Calculated properties

In3AlGa4N8 (R-3m) / PET-OMat-S+D3(BJ) (machine-learned potential) (remark: doubtful: the cell and its end members may not have kept one structure) / energy of mixing from GaInN2 and GaAlN2 in the R-3m structure: 56.67 meV/atom